Computed values

Within PBEsol on HSE06 geometries, the Nb-Si pair (NbHf–SiHf) in monoclinic HfO2 (charge -1, spin 1, about C1 symmetry, nucleus: O with 1 Si at 1.86 Å, 2 Hf at 2.23 to 2.36 Å and 1 Nb at 2.24 Å, 2.24 Å from the atom with the most spin) is found to have an isotropic hyperfine parameter a for ¹⁷O of -3.13 MHz, an axial component of the ¹⁷O hyperfine tensor, (A∥ − A_iso)/2 of 1.29 MHz, a ¹⁷O quadrupole coupling constant of -3.69 MHz and a spin-up minus spin-down electron count in the atom's Voronoi cell of 0.051 electrons.